Task: estimate the r²SCAN result for Ba2ThHf6O16 (R-3).
Answer: volume per atom 14 Å³ per atom

Q: What does PBEsol give for Hg₃Li (P6₃/mmc)?
A: The bulk modulus K is 44 GPa.

Q: What does an optimally tuned hybrid with spin-orbit coupling give for Cu2MgSiSeS3 (Cm)?
A: The theoretical E_gap is 3.0 eV.

Q: What does r²SCAN give for the CdAgZr(112̄0) surface (P6₃/mmc)?
A: The adsorption energy E_ads of F at the r2SCAN level is -2.347 eV.

Q: What does r²SCAN give for Bi₂NiZr₆ (P6̄2m)?
A: The bulk modulus K is 112 GPa.

Task: estimate the r2SCAN+D4 result for Bi₂AsS₂ (C2/m).
Answer: ΔHf -0.3 eV per atom

Q: What does r2SCAN with spin-orbit coupling, ΔSCF give for langasite-type SnGa₅La₃O₁₄ (ion: Bi3+)?
A: The Stokes shift ΔS for Bi³⁺ ions is 0.83 eV.

Task: estimate the r²SCAN result for the NbScN₂(202̄1) surface (P6₃/mmc).
Answer: γ_surf 2.5 J/m²

Task: estimate the r2SCAN+rVV10 result for Sn₃Te₂Se (P3̄m1).
Answer: D_calc 6.39 g/cc, energy relative to competing phases 19 meV per atom, cohesive energy (E_coh) 3.35 eV per atom and DOS(EF) 0.01 per eV per atom

Task: estimate the the study of a defect in HSE06 (with r2SCAN's lattice and size correction) result for Sb on Mg's site in MgCd7O8 (P3m1).
Answer: deepest defect level from the nearest band edge (HSE06) 0.36 eV

Q: What does r²SCAN give for Al₂₄Ti₇Sc (P4/mmm)?
A: The ΔHf is -0.4 eV per atom.

Task: estimate the r²SCAN result for Pt₈V (I4/mmm).
Answer: rigidity modulus 89 GPa and tensile modulus 239 GPa

Task: estimate the r²SCAN result for Zr₅Si₂As₂ (Cmce).
Answer: magnetization M 0.0 μB/atom

Task: estimate the r²SCAN result for the (221) surface of Y3GaO6 (Cmc21) (remark: may be polar).
Answer: γ_surf 1.3 J/m²

Q: What does HSE06 give for ScAlB₂O₆ (R3̄)?
A: The theoretical Eg (direct) is 6.80 eV.

Task: estimate the r²SCAN result for Ti₂PbCaO₆ (Amm2).
Answer: bulk modulus K 91 GPa